First-principles data

1. bare (0001)-oriented ruthenium surface, O atom (bonded to C and Hf) of intact adsorbed Hf(OiPr)4, surface coverage 0.63 nm⁻²: r2SCAN ΔSCF on r2SCAN+rVV10 geometries (remark: not checked against measurements) core-level O 1s binding-energy shift (relative to O bonded to C and Hf in gaseous Hf(OiPr)4, after adding the adsorbate-free surface's work function) -0.42 eV, initial-state part of the O 1s shift (relative to O bonded to C and Hf in gaseous Hf(OiPr)4, after adding the adsorbate-free surface's work function) 1.31 eV, final-state (screening) part of the O 1s shift (relative to O bonded to C and Hf in gaseous Hf(OiPr)4, after adding the adsorbate-free surface's work function) -1.73 eV